DFT results

Formula  Space group  System  Theory  Remark  Result
aqueous cleavage of the Y-O bond of Y(OH)2(H2O)-OSi(OH)3 (a cluster model of a silicate of Y) by acid hydrolysis with H3O⁺  -  3 extra explicit H2O, [etchant] = 1 M, hydrolysis pathway  ωB97M-V/SMD//B3LYP-D4  this method missed its lab check; the metal has fewer neighbors than in many solids, so may react far more easily than its film; the metal may hold too few waters; ωB97M-V's barriers on metals are below measured ones; forms with a further bridge, which can be much lower, were left out  gas-phase electronic part of the Gibbs energy barrier at 25 °C 62.5 kJ/mol; continuum solvation part of the Gibbs energy barrier at 25 °C -24.0 kJ/mol; zero-point part of the Gibbs energy barrier at 25 °C -4.3 kJ/mol; thermal enthalpy part of the Gibbs energy barrier at 25 °C -3.5 kJ/mol; entropic (-TΔS) part of the Gibbs energy barrier at 25 °C 8.3 kJ/mol
Si-terminated C54 TiSi2(010) with one adsorbed F atom per cell  -  cut with its top layer 0.72 Å above the next (Ti) layer, 163 Å² surface cell, with a the shortest axis and c the longest  LAK + Boltzmann transport  the same calculation in r2SCAN missed its lab check on pure metals; the bare face reconstructs in this cell  diffuseness 1 - p of electron scattering (share of drift momentum lost, 0 if specular) 0.531; added resistivity times thickness per surface of a thick film (averaged over current directions) 10.28 μΩ cm nm; added resistivity times thickness per surface of a thick film (current along [100]) 6.89 μΩ cm nm; added resistivity times thickness per surface of a thick film (current along [001]) 13.90 μΩ cm nm; diffuse-scattering cross-section per defect 13.9 Å²; rise in resistivity times thickness over the clean surface's, scaled to one defect per nm² 2.69 μΩ cm nm
wurtzite AlN  P63mc  Ge on Al's site next to Si on Al's site, in its lowest form at each charge  HSE06  not checked against measurements  lowest principal value of the elastic dipole (positive if it expands the crystal) (charge -2, Fermi level at the valence band top) 8.9 eV; middle principal value of the elastic dipole (positive if it expands the crystal) (charge -2, Fermi level at the valence band top) 15.7 eV; highest principal value of the elastic dipole (positive if it expands the crystal) (charge -2, Fermi level at the valence band top) 22.1 eV
Ru⁺ + C6H6 + 2e⁻ product channel in the electron ionization of gas-phase Ru(C6H6)  -  -  ωB97M-V//ωB97X-D3(BJ)  not checked against measurements; unsure, as CCSD(T) disagrees; an atom's spin-orbit lowering may be too small  thermochemical threshold energy at 0 K 8.79 eV
cyclo-C(CH2CH3)CH2CH2CH2CH adsorbed on the Al/Ir-terminated IrAl(110) surface  -  -  rev-vdW-DF2  -  shortest bond from adsorbate C to surface Ir 2.24 Å; longest C-C bond length within the adsorbate 1.53 Å
CF2 adsorbed on bare bixbyite-structured Y2O3(111)  -  intact molecule, surface coverage 0.52 nm^-2  r2SCAN+rVV10  at best metastable, as a reacted form is lower in r2SCAN+rVV10  deformation energy of the surface 0.80 eV; deformation energy of the adsorbate 0.97 eV; interaction energy of the deformed adsorbate and surface -4.11 eV; nonlocal dispersion term of the adsorption energy -0.20 eV; zero-point energy change on adsorption 0.07 eV; highest harmonic wavenumber of the adsorbate 1112 cm-1
polar orthorhombic (Pca21) HfO2 with Y on 12.5% of the cation sites and Ta on 12.5% of the cation sites  -  stress-free, one quasi-random Hf24Y4Ta4O64 cell  r²SCAN  not checked against measurements  lattice constant a 5.265 Å; lattice constant b 5.053 Å; lattice constant c 5.085 Å
β-Ga2O3(-201) slab in vacuum (6 cation layers, bulk space group C2/m)  -  orientation given for a 12.2 × 3.0 × 5.8 Å bulk cell, uncapped film at its equilibrium in-plane lattice constants, areas referred to the as-cut film  r2SCAN+rVV10  not checked against measurements  spacing between cation layers 1 and 2 (counted from the surface, mean of both faces) 1.336 Å; spacing between cation layers 2 and 3 (counted from the surface, mean of both faces) 3.009 Å; spacing between cation layers 3 and 4 (counted from the surface, mean of both faces) 1.822 Å